* InZn2AgSe4 (I-42m): PBEsol bulk modulus 59 GPa
* HgAgCuSiTe4 (I-4): PET-OMAD-S (machine-learned potential) bulk modulus 49 GPa
* Ni2Pt3Ba (P6/mmm): PBEsol bulk modulus 163 GPa
* Au2Ca3SrSb2 (P-4m2): PET-OMAD-S (machine-learned potential) bulk modulus 47 GPa